Compound & Space group & System & Functional & Result & lab value \\
\hline
MnFe2Si & Fm-3m & - & r2SCAN & unit-cell edge length a 5.551 Å; density 7.562 g/cm3; mean nearest-neighbour distance 2.404 Å & a = 5.671 Å (L2_1) \\
CuRhF6 & P-31c & - & r2SCAN & unit-cell edge length a 4.793 Å; unit-cell edge length c 9.040 Å; density 5.178 g/cm3; mean nearest-neighbour distance 1.946 Å & - \\
ScIn2Al2N5 & R3m & R3m order with 20% unlike pairs & r2SCAN & unit-cell edge length a 3.332 Å; unit-cell edge length c 41.46 Å; density 4.980 g/cm3; mean nearest-neighbour distance 2.001 Å & - \\
InGa$_{6}$As$_{3}$Sb$_{4}$ & R3m, No. 160 & biaxially strained by -2% in the (0001) plane & r2SCAN & unit-cell edge length a 4.160 Å; unit-cell edge length c 73.67 Å; density 5.618 g/cm3; mean nearest-neighbour distance 2.544 Å; min. Ga–1NN distance 2.451 Å; longest center-to-vertex distance in the Ga coordination polyhedron 2.660 Å & - \\
Ni5Al3 & Cmmm & - & r2SCAN & unit-cell edge length a 6.563 Å; lattice parameter b 7.401 Å; unit-cell edge length c 3.732 Å; density 6.860 g/cm3; mean nearest-neighbour distance 2.428 Å & density = 6.7 g/cm³ \\
Ca3InNSb2 & Immm & - & r2SCAN & unit-cell edge length a 4.619 Å; lattice parameter b 4.739 Å; unit-cell edge length c 15.96 Å; density 4.682 g/cm3; mean nearest-neighbour distance 2.631 Å & - \\
Nb$_{2}$Ru$_{3}$IrCo$_{2}$ & Pmm2, No. 25 & P = 5 GPa & r2SCAN & unit-cell edge length a 3.775 Å; lattice parameter b 3.821 Å; unit-cell edge length c 7.480 Å; density 12.30 g/cm3; mean nearest-neighbour distance 2.621 Å; min. Ir–1NN distance 2.644 Å & - \\
chalcopyrite-type ZnSnP$_{2}$ & - & biaxially strained by -1% in the (001) plane & HSE06 & unit-cell edge length a 5.609 Å; unit-cell edge length c 11.45 Å; density 4.539 g/cm3; mean nearest-neighbour distance 2.417 Å; min. Sn–1NN distance 2.506 Å; longest center-to-vertex distance in the Sn coordination polyhedron 2.506 Å & unstrained ZnSnP2 (chalcopyrite, I-42d): a = 5.65, c = 11.3 Å (298 K), density = 4.52 g/cm³ (298 K, X-ray) \\
C$_{18}$H$_{4}$Cl$_{4}$As$_{4}$S$_{4}$ & P$\bar{1}$, No. 2 & [001] axis strained uniaxially by +3% & r2SCAN+D3(BJ) & unit-cell edge length a 7.152 Å; lattice parameter b 8.268 Å; unit-cell edge length c 10.20 Å; density 2.404 g/cm3; mean nearest-neighbour distance 1.457 Å; min. C–1NN distance 1.082 Å & - \\
Rb$_{2}$KNb$_{3}$O$_{9}$ & P3m1, No. 156 & P = 3 GPa & HSE06 & unit-cell edge length a 5.684 Å; unit-cell edge length c 6.993 Å; density 5.370 g/cm3; mean nearest-neighbour distance 2.053 Å; min. Nb–1NN distance 1.871 Å; longest center-to-vertex distance in the Nb coordination polyhedron 1.875 Å & - \\
Hf2CoCu3Al2 & P3m1 & -0.8% uniaxial strain along [11-20] & r2SCAN & unit-cell edge length a 4.131 Å; unit-cell edge length c 7.993 Å; density 9.332 g/cm3; mean nearest-neighbour distance 2.502 Å; min. Cu–1NN distance 2.466 Å; longest center-to-vertex distance in the Cu coordination polyhedron 2.778 Å & - \\
W$_{2}$Cu$_{5}$Pt$_{7}$Ni$_{2}$ & I$\bar{4}$2m, No. 121 & - & r2SCAN & unit-cell edge length a 5.373 Å; unit-cell edge length c 15.17 Å; density 16.44 g/cm3; mean nearest-neighbour distance 2.637 Å & - \\
CaZn$_{3}$In & I4mm, No. 107 & - & r2SCAN & unit-cell edge length a 4.287 Å; unit-cell edge length c 11.25 Å; density 5.637 g/cm3; mean nearest-neighbour distance 2.693 Å; min. Zn–1NN distance 2.516 Å; longest center-to-vertex distance in the Zn coordination polyhedron 3.031 Å & - \\
HfWO$_{5}$ & C2/m, No. 12 & [001] axis strained uniaxially by +0.5% & r2SCAN & unit-cell edge length a 7.704 Å; lattice parameter b 7.795 Å; unit-cell edge length c 6.880 Å; density 7.452 g/cm3; mean nearest-neighbour distance 1.886 Å; min. O–1NN distance 1.846 Å & - \\
Ca$_{2}$TaO$_{3}$ & Immm, No. 71 & - & r2SCAN & unit-cell edge length a 3.122 Å; lattice parameter b 4.608 Å; unit-cell edge length c 10.26 Å; density 6.952 g/cm3; mean nearest-neighbour distance 2.287 Å; min. Ca–1NN distance 2.302 Å & - \\
Cu3BiS4 & I-42m & - & r2SCAN & unit-cell edge length a 5.469 Å; unit-cell edge length c 10.81 Å; density 5.424 g/cm3; mean nearest-neighbour distance 2.321 Å & - \\